CCSD(T)//PBE0-D3(BJ) gives the gas-phase reaction SiH(NMe2)3 → Si(NMe2)3 + H a bond dissociation enthalpy at 298 K of 396.4 kJ/mol.
r²SCAN gives iridium (Fm-3m) (under a constant hydrostatic pressure of 8 GPa, in shear on (111) along [11-2], other stresses relaxed, stress and strain counted from the hydrostatic state) (remark: past the first instability in r2SCAN) a stiffness of the softest long-wavelength acoustic wave (at 12.2% shear strain) of 64.7 GPa.
LDA predicts that polar orthorhombic (Pca21) HfO2 with Ti on 6.25% of the cation sites ((111) film at -3% biaxial strain, one quasi-random Hf30Ti2O64 cell, uniform polarization reversal through the tetragonal structure) (remark: the same calculation in r2SCAN+rVV10 missed its lab check; real films switch at far lower fields) has an intrinsic coercive field from the path's steepest slope (forward) of 12.8 MV/cm and an intrinsic coercive field from the path's steepest slope (backward) of 10.8 MV/cm.
transition-state theory on r2SCAN+rVV10 (no better than guessing on published processes) gives the initial uptake of tetrakis(dimethylamido)hafnium after the inhibitor 3-hexyne (100 Pa; a layer with a one-molecule gap in each cell wherever it stays) on bare W(110) versus hydroxylated monoclinic ZrO2(-111), with 4.5 bridging OH per nm² (precursor at 10 Pa) (remark: this method missed its lab check on sticking probabilities; first steps on ideal surfaces, not a film's selectivity; this approach missed its lab check on selectivity; uptake on W(110) is rough; uptake on ZrO2 is rough) a log10 of the uptake rate on W(110) over that on ZrO2 (150 °C) of -7.4, a log10 of the uptake rate on W(110) over that on ZrO2 (250 °C) of -8.1 and a log10 of the uptake rate on W(110) over that on ZrO2 (350 °C) of -8.4.